Pd$_{3}$In [Pmmn], Hg$_{In}$ defect, 1 out of 8 by r2SCAN+rVV10 → substitution energy 1.23 eV
Fe$_{2}$Al$_{3}$Si [Fd-3m], In$_{Fe}$ defect, 1 out of 8 by rMS-RPBEl (remark: doubtful: it includes the strain energy of another functional's geometry) → substitution energy 3.28 eV
Mg$_{4}$Zn$_{3}$ [R-3], Ag$_{Mg}$ defect (next to 8 Mg and 6 Zn), 1 out of 16 by HSE06 → substitution energy -0.61 eV
InSiTe3 [P-31m], Cd substituting for In, 1 in 6 by rev-vdW-DF2 → substitution energy 0.45 eV